Computed values

Formula	Symmetry	System	Method	Result	measured
tetragonal AgGaSe₂	P4̄m2	-	DFT (r2SCAN)	a-axis length 3.954 angstrom; c 6.352 angstrom; ρ_calc 5.610 g/cm³; average nearest-neighbour interatomic distance 2.488 angstrom	AgGaSe2 (I-42d): density = 5.71 g/cm³ (single crystal)
Sc4Cu3Pd	Cmmm	-	DFT (PBEsol)	formation energy per atom -0.44 eV atom⁻¹	-
tetragonal V₁₀MnCuSi₄	I4̄2m	under 20 GPa pressure	DFT (r2SCAN)	average DOS within approximately ±0.4 eV of the Fermi level 0.635 states/eV per atom	-
tetragonal ordered AlP₀.₅Sb₀.₅	I4̄2d	uniaxial [100] strain of -1.6%	hybrid DFT (HSE06)	m_e* 0.33 mₑ	-
rhombohedral P	R3̄m	+2.4% [0001] uniaxial strain, lateral dimensions fixed	r²SCAN+D3(BJ)	calculated lowest direct bandgap 3.086 eV	unstrained P (black phosphorus, Cmce): band gap = 0.3 eV (bulk)
orthorhombic Sc₇Ni₂Te₂	Imm2	uniaxial [100] strain of +3%	r²SCAN+rVV10	volume 21.5 Å3/atom	-
AsOF	Cc	+1% biaxial strain in the (100) plane	rVV10	volume 16.7 Å3/atom	-
monoclinic Pt₃PdGe₄	Pm	-	DFT (PBEsol)	volume 16.1 Å3/atom	-